Simulation summary

[r2SCAN+D3(BJ)] BiSbS3 [R3m], freestanding sheet, 3 layers thick (remark: doubtful): conduction band minimum below the vacuum level = 5.11 eV
[HSE06 hybrid DFT] baddeleyite-type TiO2(001) surface, d_slab = 9.9 Å (remark: doubtful: the cells may differ in a second way, such as a distortion that only some of them made, so their differences needn't come from the stated change): calculated energy band gap = 4.42 eV [experiment: bulk TiO2 (anatase, I41/amd): band gap 3.2 eV (bulk value)]
[DFT (PBE)] aluminum scandium indium nitride (AlScInN3) [P3m1], neutral nitrogen monovacancy (VN) (next to 3 In and 3 Sc), 24-atom supercell, referenced to the pure elements: energy of formation = 2.50 eV
[r2SCAN+rVV10] NbTi3Si2Ge2 [Pm], Cu substituting for Si (site 1 of 2), 1 in 8: DOS within ~0.4 eV of E_F = 0.535 states/eV per atom